| Crystal | Symmetry | Theory | Calculated band gap [eV] | expt. |
|---|---|---|---|---|
| Mn6TeO12 | R-3, no. 148 | DFT-HSE06 | 3.30 | - |
| hexagonal barium metatitanate | - | r²SCANh | 3.09 | BaTiO3 (P4mm): band gap 3.3 eV |